Calculated properties

PBEsol predicts that LiCd2InTe4 [I-42m] has an electron band mass of 0.12 m₀.
HSE06 gives MgSbF₅ [Immm, No. 71] an average volume per atom of 15 Å3/atom.
vdW-DF2 gives MgY₃Al₂ [P4/mmm, No. 123] a formation enthalpy of -0.3 eV per atom.
PBEsol gives Pb₂Zn₃SnS₆ [P3m1, No. 156] a minimum optical phonon frequency ω_min at the Γ point (imaginary modes negative) of -56.09 cm-1.
r²SCAN gives MnPtPd₂ [P4/mmm, No. 123] an incompressibility of 181 GPa.
SCAN+rVV10 predicts that K₂NaSmCl₆ [Fm3̄m, No. 225] has a DOS within ~0.2 eV of E_F of 0.892 states/eV per atom, an electron spin polarization in an energy window around E_F of 100 % and a maximum local spin moment of 5.060 μB.
HSE06 predicts that TeS₂ (tellurium disulfide) [P4₁2₁2, No. 92] has a computed band gap E_g of 1.8 eV.
LDA gives Cs₄RbKSb₂ [P6̄m2, No. 187] (remark: doubtful: the gap is so narrow that the bands may be inverted) an electron band mass of 0.16 m₀.
PBEsol gives BaTiSe₃ (barium titanium selenide) [P3m1, No. 156] (on the lattice of BaTiS3) an electron band mass of 0.54 m₀.
HSE06+D3 predicts that ordered W₀.₅Mo₀.₅S₂ [Pmmn, No. 59] has a density of 6.350 g/cm^3 and an average distance from each atom to its closest neighbor of 2.384 Å.
PBEsol gives BaCu₄P₂ [R3̄m, No. 166] (-2% biaxial strain in the (0001) plane) an average volume per atom of 16 Å3/atom.
r²SCAN predicts that Mg₂ZnCoF₈ [P1̄, No. 2] (+1.12% shear strain between [100] and [001]) has a magnetization M of 0.2 μB per atom.